Computed values

## SiGe (Cm), neutral Si-on-Ge antisite (site 4 of 6), 36-atom cell, Si-rich
revPBE results
remark: doubtful: it includes the strain energy of another functional's geometry
defect formation energy: -0.03 eV

## ReTaS2Te2 (Imm2, orthorhombic)
PBEsol results
volume: 22.2 Å3/atom